First-principles data

When the gas-phase reaction Hf(NMe2)3(StBu) → Hf(NMe2)3 + StBu is calculated with a collision-limit estimate on CCSD(T)//PBE0-D3(BJ) (remark: not checked against measurements), the log10 of the upper limit to the high-pressure-limit rate constant (s⁻¹) at 200 °C is -24.4, the log10 of the upper limit to the high-pressure-limit rate constant (s⁻¹) at 300 °C is -16.6 and the log10 of the upper limit to the high-pressure-limit rate constant (s⁻¹) at 400 °C is -11.2. We ran a collision-limit estimate on ωB97M(2)//PBE0-D3(BJ) on the gas-phase reaction TiF3(OH) → TiF3 + OH (remark: not checked against measurements) and found that its log10 of the upper limit to the high-pressure-limit rate constant (s⁻¹) at 200 °C is -31.9, its log10 of the upper limit to the high-pressure-limit rate constant (s⁻¹) at 300 °C is -23.4 and its log10 of the upper limit to the high-pressure-limit rate constant (s⁻¹) at 400 °C is -17.4. We ran a collision-limit estimate on PBE0-D3(BJ) on the gas-phase reaction Mo(PF3)4 → Mo(PF3)3 + PF3 (remark: not checked against measurements) and found that its log10 of the upper limit to the high-pressure-limit rate constant (s⁻¹) at 200 °C is 1.8, its log10 of the upper limit to the high-pressure-limit rate constant (s⁻¹) at 300 °C is 4.8 and its log10 of the upper limit to the high-pressure-limit rate constant (s⁻¹) at 400 °C is 6.8. We ran a collision-limit estimate on ωB97M-V//PBE0-D3(BJ) on the gas-phase reaction W(CO)5(thf) → W(CO)4(thf) + CO (thf: tetrahydrofuran) (remark: not checked against measurements) and found that its log10 of the upper limit to the high-pressure-limit rate constant (s⁻¹) at 200 °C is 1.3, its log10 of the upper limit to the high-pressure-limit rate constant (s⁻¹) at 300 °C is 4.2 and its log10 of the upper limit to the high-pressure-limit rate constant (s⁻¹) at 400 °C is 6.3. When the gas-phase reaction ZrCp(OMe)3 → ZrCp(OMe)2 + OMe is calculated with a collision-limit estimate on ωB97M(2)//PBE0-D3(BJ) (remark: not checked against measurements), the log10 of the upper limit to the high-pressure-limit rate constant (s⁻¹) at 200 °C is -29.6, the log10 of the upper limit to the high-pressure-limit rate constant (s⁻¹) at 300 °C is -21.0 and the log10 of the upper limit to the high-pressure-limit rate constant (s⁻¹) at 400 °C is -14.9. When the gas-phase reaction GaH3 → GaH2 + H is calculated with a collision-limit estimate on ωB97M(2)//PBE0-D3(BJ) (remark: not checked against measurements), the log10 of the upper limit to the high-pressure-limit rate constant (s⁻¹) at 200 °C is -20.5, the log10 of the upper limit to the high-pressure-limit rate constant (s⁻¹) at 300 °C is -13.9 and the log10 of the upper limit to the high-pressure-limit rate constant (s⁻¹) at 400 °C is -9.3. We ran a collision-limit estimate on CCSD(T)//PBE0-D3(BJ) on the gas-phase reaction SiH3(OH) → SiH3 + OH (remark: not checked against measurements) and found that its log10 of the upper limit to the high-pressure-limit rate constant (s⁻¹) at 200 °C is -38.9, its log10 of the upper limit to the high-pressure-limit rate constant (s⁻¹) at 300 °C is -29.1 and its log10 of the upper limit to the high-pressure-limit rate constant (s⁻¹) at 400 °C is -22.2. When the gas-phase reaction MoO2(OH)2 → MoO2(OH) + OH is calculated with a collision-limit estimate on PBE0-D3(BJ) (remark: not checked against measurements), the log10 of the upper limit to the high-pressure-limit rate constant (s⁻¹) at 200 °C is -30.3, the log10 of the upper limit to the high-pressure-limit rate constant (s⁻¹) at 300 °C is -21.8 and the log10 of the upper limit to the high-pressure-limit rate constant (s⁻¹) at 400 °C is -15.8. When the gas-phase reaction Sn(SMe)4 → Sn(SMe)3 + SMe is calculated with a collision-limit estimate on ωB97M(2)//PBE0-D3(BJ) (remark: not checked against measurements), the log10 of the upper limit to the high-pressure-limit rate constant (s⁻¹) at 200 °C is -11.3, the log10 of the upper limit to the high-pressure-limit rate constant (s⁻¹) at 300 °C is -5.8 and the log10 of the upper limit to the high-pressure-limit rate constant (s⁻¹) at 400 °C is -2.0. When the gas-phase reaction [In(OEt)3]2 → 2 In(OEt)3 is calculated with a collision-limit estimate on ωB97M-V//PBE0-D3(BJ) (remark: not checked against measurements), the log10 of the upper limit to the high-pressure-limit rate constant (s⁻¹) at 200 °C is -5.2, the log10 of the upper limit to the high-pressure-limit rate constant (s⁻¹) at 300 °C is -0.6 and the log10 of the upper limit to the high-pressure-limit rate constant (s⁻¹) at 400 °C is 2.5. When the gas-phase reaction [La(NH2)3]2 → 2 La(NH2)3 is calculated with a collision-limit estimate on r2SCAN-D4//PBE0-D3(BJ) (remark: not checked against measurements), the log10 of the upper limit to the high-pressure-limit rate constant (s⁻¹) at 200 °C is -4.5, the log10 of the upper limit to the high-pressure-limit rate constant (s⁻¹) at 300 °C is -0.4 and the log10 of the upper limit to the high-pressure-limit rate constant (s⁻¹) at 400 °C is 2.5. We ran a collision-limit estimate on ωB97M-V//PBE0-D3(BJ) on the gas-phase reaction SiCp(OMe)3 → Si(OMe)3 + Cp (remark: not checked against measurements) and found that its log10 of the upper limit to the high-pressure-limit rate constant (s⁻¹) at 200 °C is -17.5, its log10 of the upper limit to the high-pressure-limit rate constant (s⁻¹) at 300 °C is -11.0 and its log10 of the upper limit to the high-pressure-limit rate constant (s⁻¹) at 400 °C is -6.4. When the gas-phase reaction Fe(C4H6)(CO)3 → Fe(CO)3 + butadiene (C4H6: butadiene) is calculated with a collision-limit estimate on r2SCAN-D4//PBE0-D3(BJ) (remark: not checked against measurements), the log10 of the upper limit to the high-pressure-limit rate constant (s⁻¹) at 200 °C is -7.3, the log10 of the upper limit to the high-pressure-limit rate constant (s⁻¹) at 300 °C is -2.3 and the log10 of the upper limit to the high-pressure-limit rate constant (s⁻¹) at 400 °C is 1.2. We ran a collision-limit estimate on ωB97M(2)//PBE0-D3(BJ) on the gas-phase reaction Si(OMe)3(OiPr) → Si(OMe)2(OiPr) + OMe (remark: not checked against measurements) and found that its log10 of the upper limit to the high-pressure-limit rate constant (s⁻¹) at 200 °C is -37.8, its log10 of the upper limit to the high-pressure-limit rate constant (s⁻¹) at 300 °C is -27.7 and its log10 of the upper limit to the high-pressure-limit rate constant (s⁻¹) at 400 °C is -20.7. We ran a collision-limit estimate on ωB97M-V//PBE0-D3(BJ) on the gas-phase reaction Al(iBu)Cl2 → AlCl2 + iBu (remark: not checked against measurements) and found that its log10 of the upper limit to the high-pressure-limit rate constant (s⁻¹) at 200 °C is -18.4, its log10 of the upper limit to the high-pressure-limit rate constant (s⁻¹) at 300 °C is -11.8 and its log10 of the upper limit to the high-pressure-limit rate constant (s⁻¹) at 400 °C is -7.1. We ran a collision-limit estimate on ωB97M(2)//PBE0-D3(BJ) on the gas-phase reaction PH2(NHMe) → PH2 + NHMe (remark: not checked against measurements) and found that its log10 of the upper limit to the high-pressure-limit rate constant (s⁻¹) at 200 °C is -15.4, its log10 of the upper limit to the high-pressure-limit rate constant (s⁻¹) at 300 °C is -9.5 and its log10 of the upper limit to the high-pressure-limit rate constant (s⁻¹) at 400 °C is -5.4. We ran a collision-limit estimate on r2SCAN-D4//PBE0-D3(BJ) on the gas-phase reaction WF3Cl3 → WF2Cl3 + F (remark: not checked against measurements) and found that its log10 of the upper limit to the high-pressure-limit rate constant (s⁻¹) at 200 °C is -29.9, its log10 of the upper limit to the high-pressure-limit rate constant (s⁻¹) at 300 °C is -21.6 and its log10 of the upper limit to the high-pressure-limit rate constant (s⁻¹) at 400 °C is -15.8. When the gas-phase reaction Ta(NtBu)(OtBu)3 → Ta(NtBu)(OtBu)2 + OtBu is calculated with a collision-limit estimate on PBE0-D3(BJ) (remark: not checked against measurements), the log10 of the upper limit to the high-pressure-limit rate constant (s⁻¹) at 200 °C is -30.4, the log10 of the upper limit to the high-pressure-limit rate constant (s⁻¹) at 300 °C is -21.2 and the log10 of the upper limit to the high-pressure-limit rate constant (s⁻¹) at 400 °C is -14.8. When the gas-phase reaction Ti(OMe)3(OtBu) → Ti(OMe)3 + OtBu is calculated with a collision-limit estimate on r2SCAN-D4//PBE0-D3(BJ) (remark: not checked against measurements), the log10 of the upper limit to the high-pressure-limit rate constant (s⁻¹) at 200 °C is -23.6, the log10 of the upper limit to the high-pressure-limit rate constant (s⁻¹) at 300 °C is -15.8 and the log10 of the upper limit to the high-pressure-limit rate constant (s⁻¹) at 400 °C is -10.2. When the gas-phase reaction YCp2(OtBu) → YCp2 + OtBu is calculated with a collision-limit estimate on PBE0-D3(BJ) (remark: not checked against measurements), the log10 of the upper limit to the high-pressure-limit rate constant (s⁻¹) at 200 °C is -32.7, the log10 of the upper limit to the high-pressure-limit rate constant (s⁻¹) at 300 °C is -23.6 and the log10 of the upper limit to the high-pressure-limit rate constant (s⁻¹) at 400 °C is -17.2. We ran a collision-limit estimate on ωB97M-V//PBE0-D3(BJ) on the gas-phase reaction RuBr3 → RuBr2 + Br (remark: not checked against measurements; spin-orbit coupling is treated only roughly) and found that its log10 of the upper limit to the high-pressure-limit rate constant (s⁻¹) at 200 °C is -4.1, its log10 of the upper limit to the high-pressure-limit rate constant (s⁻¹) at 300 °C is -0.7 and its log10 of the upper limit to the high-pressure-limit rate constant (s⁻¹) at 400 °C is 1.7. We ran a collision-limit estimate on ωB97M(2)//PBE0-D3(BJ) on the gas-phase reaction MoO → Mo + O (remark: not checked against measurements) and found that its log10 of the upper limit to the high-pressure-limit rate constant (s⁻¹) at 200 °C is -43.8, its log10 of the upper limit to the high-pressure-limit rate constant (s⁻¹) at 300 °C is -33.5 and its log10 of the upper limit to the high-pressure-limit rate constant (s⁻¹) at 400 °C is -26.3. When the gas-phase reaction Fe(CO)4(SMe2) → Fe(CO)4 + Me2S is calculated with a collision-limit estimate on ωB97M(2)//PBE0-D3(BJ) (remark: not checked against measurements; far from the other functionals; a ground state's spin is unsure), the log10 of the upper limit to the high-pressure-limit rate constant (s⁻¹) at 200 °C is -4.3, the log10 of the upper limit to the high-pressure-limit rate constant (s⁻¹) at 300 °C is -0.1 and the log10 of the upper limit to the high-pressure-limit rate constant (s⁻¹) at 400 °C is 2.9. We ran a collision-limit estimate on ωB97M-V//PBE0-D3(BJ) on the gas-phase reaction Hf(MeCp)F3 → Hf(MeCp)F2 + F (remark: not checked against measurements) and found that its log10 of the upper limit to the high-pressure-limit rate constant (s⁻¹) at 200 °C is -54.7, its log10 of the upper limit to the high-pressure-limit rate constant (s⁻¹) at 300 °C is -42.2 and its log10 of the upper limit to the high-pressure-limit rate constant (s⁻¹) at 400 °C is -33.4.